Simulation summary

Compound; Space group; Method; Result
cubic AlRuNiV; F4̄3m; r²SCAN; "local magnetic moment on V 1.05 μ_B; local magnetic moment on Ni 0.85 μ_B; local magnetic moment on Ru 0.06 μ_B"
monoclinic HfU₂K₂Se₆; C2/m; r2SCAN+rVV10; "local magnetic moment on U 2.57 μ_B; local magnetic moment on Hf 0.13 μ_B"
monoclinic Pt₄Rh₂Ni₃; C2/m; r²SCAN; local magnetic moment on Rh 0.88 μ_B
cubic CuCo₄Sc; F4̄3m; r²SCAN; "local magnetic moment on Sc -0.40 μ_B; local magnetic moment on Co 1.80 μ_B; local magnetic moment on Cu -0.04 μ_B"
trigonal UBaKBr₆; P3̄1c; r2SCAN+U; local magnetic moment on U 2.79 μ_B
triclinic C₁₆H₁₃Cl₅CoN₄; P1̄; r2SCAN+rVV10; local magnetic moment on Co 2.49 μ_B
CoPt12In3; P4/mmm; r²SCAN; local magnetic moment on Co 2.37 μ_B
trigonal ScYRbBr₆; P3̄1c; r2SCAN+rVV10; "local magnetic moment on Y 0.06 μ_B; local magnetic moment on Sc 0.63 μ_B"
RbMnVI6; C2; r2SCAN+U+rVV10; "local magnetic moment on Mn 4.61 μ_B; local magnetic moment on V 2.02 μ_B"
orthorhombic Ce₂NSCl₂; Pmc2₁; r2SCAN+rVV10; local magnetic moment on N -0.07 μ_B
CePdCd; P-62m; r²SCAN; local magnetic moment on Ce 1.03 μ_B
orthorhombic MgYGe; Pnma; r²SCAN; "local magnetic moment on Y 0.21 μ_B; local magnetic moment on Mg 0.03 μ_B; local magnetic moment on Ge -0.04 μ_B"